Computed values

We ran r²SCAN on rhombohedral Pt3Ca2O8 [R-3m] and found that its ΔEf is -1.54 eV per atom.
When cubic zinc hexafluorostannate (ZnSnF6) [Fm-3m] is calculated with r²SCAN, the ΔEf is -2.67 eV per atom.
We ran r²SCAN on orthorhombic Mo3TiB4 [Amm2] and found that its ΔEf is -0.69 eV per atom.
We ran optB86b-vdW on tetragonal SnGa4Sb2Se [I-42m] and found that its ΔEf is -0.16 eV per atom.